{"compound": "Ti2V2Co", "space_group": "I4/mmm", "method": "r2SCAN with spin-orbit coupling in second variation", "orbital magnetic moment of the most magnetic atom (r2SCAN) [μB]": 0.036}
{"compound": "MnFe2Co3", "space_group": "P4/mmm", "method": "r2SCAN with spin-orbit coupling in second variation", "orbital magnetic moment of the most magnetic atom (r2SCAN) [μB]": 0.007}